Simulation summary

Formula, Space group, Case, Method, Result
molybdenum mononitride, Pnma, "diffusion of interstitial O, kick-out ground state O_N, highest-energy saddle point along [010], nearest neighbours of O: 2 Mo, 2 N", r2SCAN meta-GGA, shortest O-Mo distance 1.80 Å; shortest O-N distance 2.25 Å; distance of O from the nearest ideal Mo site 1.32 Å; length of O's hop 1.74 Å
dimolybdenum carbide, Pbcn, "diffusion of interstitial O, highest saddle point on the [001] migration path, O adjacent to 4 Mo and 2 C", r2SCAN meta-GGA, shortest O-Mo distance 1.97 Å; shortest O-C distance 2.53 Å; distance of O from the nearest ideal Mo site 1.66 Å; length of O's hop 0.98 Å